Simulation summary

LAK on r²SCAN+rVV10 geometries predicts that 2H-WSe2 (P63/mmc) substitutionally doped with phosphorus to 5.0×10²⁰ cm⁻³ (1.56% of the selenium sites) (bulk layered material, ordered neutral dopants, lattice constants fixed at pristine r2SCAN+rVV10 values, SOC neglected) (remark: not checked against measurements) has a VBM shift upon doping, with host-core alignment of 0.088 eV, a spectral weight retained by the valence band edge of 93 %, a P character of the VBM of 3.3 %, a doping-induced conduction band edge shift (aligned at the host cores) of 0.025 eV, a CBM spectral weight of 99 % and a fraction of the conduction band edge state on phosphorus of 0.2 %. HSE06-D3(BJ)//r²SCAN+rVV10 predicts that bis(ethylcyclopentadienyl)ruthenium adsorbed on model native oxide of Cu: Cu2O(100), bridging OH coverage 5.6 per nm² (in-plane cell area 1.43 nm²) (remark: not checked against measurements) has an energy change on adsorption of the intact molecule (negative if bound) of -1.25 eV.